Calculated properties

[rev-vdW-DF2] cyclic CH(SiCl2)CHCHCHCH adsorbed on Si-terminated NbSi2(10-12): r(Si–C) within the adsorbate = 1.91 Å, longest C-C bond length in the adsorbate = 1.55 Å
[rev-vdW-DF2] cyclic CH(SiH2)CHCHCHCH adsorbed on Si-terminated Mo3Si(110): r(Si–C) within the adsorbate = 1.95 Å, longest C-C bond length in the adsorbate = 1.53 Å
[rev-vdW-DF2] Si(CH3)2(OC(CH3)(CHC(CH3)(O))) adsorbate on the (111) surface of nickel: r(Si–C) within the adsorbate = 1.89 Å